First-principles data

crystal  symmetry  method  remark  HSE06-calculated hole mass m<sub>h</sub> along the highest-mass direction [m₀]
ordered W<sub>0.5</sub>Mo<sub>0.5</sub>Se<sub>2</sub>  P-6m2  HSE06  or more  50